Computed values

r2SCAN meta-GGA predicts that the (100) face of InIr2Zr (I4/mmm) (6.4 Å film) has a surface energy of 2.06 J/m².

r2SCAN+D3(BJ) gives the (11-20) face of C2InZnZr4 (P-6m2) (6.6 Å film) a surface energy of 2.10 J/m².

HSE06 hybrid DFT predicts that the (001) face of C3MoTi3 (Cmcm) (6.4 Å film) (remark: doubtful: it includes the strain energy of another functional's geometry) has a surface energy of 1.91 J/m².

DFT-LDA predicts that the (110) face of AlNbRu2 (P4/mmm) (6.5 Å film) (remark: doubtful: it includes the strain energy of another functional's geometry) has a surface energy of 2.82 J/m².

EAM (force field) gives the (101) surface of TaAl6 (I4/mmm) (8.4 Å film) a surface energy of 1.10 J/m².

r2SCAN meta-GGA predicts that the (110) surface of Fr2KYBr6 (Fm-3m) (12.4 Å film) has a surface energy of 0.16 J/m².

DFT-LDA gives the (110) surface of HfZr3N4 (P4/mmm) (11.4 Å film) (remark: doubtful: it includes the strain energy of another functional's geometry) a surface energy of 1.81 J/m².

r2SCAN meta-GGA gives the (001) surface of Pd2Au2Ag3 (C2/m) (12.5 Å film) a surface energy of 1.18 J/m².

HSE06 hybrid DFT predicts that the (0001) face of Mo2TaTi2 (R-3m) (13.9 Å film) (remark: doubtful: it includes the strain energy of another functional's geometry) has a surface energy of 2.60 J/m².

MACE-MPA-0 (machine-learned potential) gives the (110) face of Al2Cu4ScTi (I41/amd) (6.4 Å film) a surface energy of 1.52 J/m².

MACE-MPA-0 (machine-learned potential) predicts that the (10-10) face of Os2U (P63/mmc) (9.3 Å film) has a surface energy of 2.25 J/m².

r2SCAN+SOC gives the (11-20) face of Cu2PtRh (R3m) (6.6 Å film) (remark: doubtful: it includes the strain energy of another functional's geometry) a surface energy of 2.10 J/m².

SevenNet-0 (machine-learned potential) gives the (11-20) face of HgSeTeZn (P3m1) (4.3 Å film) a surface energy of 0.07 J/m².

AM05 gives the (11-20) face of BaO3Sn (R-3) (5.7 Å film) (remark: doubtful: it includes the strain energy of another functional's geometry) a surface energy of 0.68 J/m².

DFT-LDA gives the (100) surface of NbPt3 (Pmmn) (9.1 Å film) (remark: doubtful: it includes the strain energy of another functional's geometry) a surface energy of 2.27 J/m².

HSE06 hybrid DFT predicts that the (11-20) surface of KCuTe (P63/mmc) (4.4 Å film) has a surface energy of 0.30 J/m².

r2SCAN+SOC gives the (110) surface of ScZr3Cu4 (P4/mmm) (11.3 Å film) (remark: doubtful: it includes the strain energy of another functional's geometry) a surface energy of 1.61 J/m².

WC predicts that the (110) face of InNiTiZn (F-43m) (4.4 Å film) has a surface energy of 1.48 J/m².

PET-MAD-S 1.6 (machine-learned potential) gives the (11-20) surface of AgGaTe2 (R3m) (11.1 Å film) a surface energy of 0.16 J/m².

DFT-LDA gives the (11-20) surface of ScTlGeCl6 (P312) (10.0 Å film) (remark: doubtful: it includes the strain energy of another functional's geometry) a surface energy of 0.33 J/m².

PET-MAD-S 1.6 (machine-learned potential) predicts that the (010) surface of Ga5Ge (Cmmm) (6.0 Å film) has a surface energy of 0.51 J/m².

DFT-LDA gives the (110) surface of Mg5Zn (P4/mmm) (11.2 Å film) (remark: doubtful: it includes the strain energy of another functional's geometry) a surface energy of 0.84 J/m².

PET-OMat-S (machine-learned potential) predicts that the (11-20) surface of ZnMoN2 (P63mc) (5.8 Å film) has a surface energy of 2.10 J/m².

HSE06 hybrid DFT gives the (11-20) surface of RuIrPd (P3m1) (8.1 Å film) (remark: doubtful: it includes the strain energy of another functional's geometry) a surface energy of 2.66 J/m².

r2SCAN+rVV10 gives the (100) face of Co3FeSc4 (I4/mmm) (6.5 Å film) (remark: doubtful: it includes the strain energy of another functional's geometry) a surface energy of 1.86 J/m².

MACE-MPA-0 (machine-learned potential) gives the (11-20) face of C2TiV2 (R-3m) (8.8 Å film) a surface energy of 2.90 J/m².

r2SCAN+SOC predicts that the (10-10) surface of La2PdAl6 (P-3m1) (15.7 Å film) (remark: doubtful: it includes the strain energy of another functional's geometry) has a surface energy of 0.95 J/m².

r2SCAN meta-GGA predicts that the (110) face of AgC2Na (P4/mmm) (7.9 Å film) has a surface energy of 0.22 J/m².

DFT-LDA predicts that the (010) surface of UCuO4 (P21/c) (9.9 Å film) (remark: doubtful: it includes the strain energy of another functional's geometry) has a surface energy of 1.13 J/m².

DFT-LDA predicts that the (110) surface of ScZrRuAg (P4mm) (6.7 Å film) (remark: doubtful: it includes the strain energy of another functional's geometry) has a surface energy of 1.65 J/m².

r2SCAN+SOC predicts that the (100) face of AlMg2Pd5 (Pbam) (5.4 Å film) (remark: doubtful: it includes the strain energy of another functional's geometry) has a surface energy of 1.63 J/m².

MACE-MPA-0 (machine-learned potential) gives the (11-20) face of Cd2CsNaSb2 (P-3m1) (4.8 Å film) a surface energy of 0.31 J/m².